Simulation summary

LiZnN(110) (F-43m)/AlInP2(100) (P-4m2) [zincblende (110)] junction, fit 3
functional: r2SCAN+rVV10
work of separation: 1.42 J/m²
shortest distance across: 1.73 Å
interface dipole: -1.77 eV

Ni2Si(100) (Pnma)/Cu(100) (Fm-3m) junction
functional: r2SCAN+rVV10
work of separation: 3.73 J/m²
shortest distance across: 2.35 Å
contact potential: -0.0564 eV

Ti3InN(100) (Pm-3m)/Ta4N5(001) (I4/m) junction
functional: r2SCAN+rVV10
work of separation: 4.52 J/m²
shortest distance across: 1.99 Å
contact potential: 0.921 eV

Pb(100) (Fm-3m)/Sb2S3(100) (Pnma) junction
functional: r2SCAN+rVV10
remark: this method failed a lab check: work of separation
work of separation: 0.380 J/m²

F-43m InAs(111)A on P63/mmc MoSe2(0001)
functional: r2SCAN+rVV10
work of separation: 0.353 J/m²
shortest distance across: 3.32 Å
interface dipole: -0.0824 eV

SrZnF4(101) (I41/a)/MoS2(0001) (P63/mmc) junction
functional: r2SCAN+rVV10
work of separation: 0.305 J/m²
shortest distance across: 2.63 Å
interface dipole: 0.919 eV

Na2S(111) (Fm-3m)/CuGaSe2(110) (I-42d) junction, fit 2
functional: r2SCAN+rVV10
work of separation: 0.384 J/m²
shortest distance across: 2.32 Å
interface dipole: -2.25 eV

TaB2(10-11) (P6/mmm)/Zr2InN(10-10) (P63/mmc) junction, fit 3
functional: r2SCAN+rVV10
work of separation: 1.84 J/m²
shortest distance across: 2.44 Å
contact potential: 0.724 eV

LaTaO4(100) (P21/c)/YScO3(100) (Pnma) junction
functional: r2SCAN+rVV10
work of separation: 1.53 J/m²
shortest distance across: 2.27 Å
interface dipole: -0.604 eV

Mo5Si3(100) (I4/mcm)/Zr9S2(001) (I41/amd) junction
functional: r2SCAN+rVV10
work of separation: 4.13 J/m²
shortest distance across: 2.62 Å
contact potential: 0.540 eV

Ga(111) (Cmce)/AlF3(11-20) (R-3c) junction
functional: r2SCAN+rVV10
remark: this method failed a lab check: work of separation
work of separation: 0.352 J/m²

Mg2NF(101) (I41/amd)/AgInS2(110) (I-42d) junction
functional: r2SCAN+rVV10
work of separation: 1.23 J/m²
shortest distance across: 2.20 Å
interface dipole: -2.40 eV